We ran N12 on monoclinic CaGeN<sub>2</sub>SiSr in Pm (remark: doubtful: the cell and its end members may not have kept one structure) and found that its mixing energy relative to SrCaGe<sub>2</sub>N<sub>2</sub> and SrCaSi<sub>2</sub>N<sub>2</sub> in the P21/m structure is 17.56 meV atom⁻¹.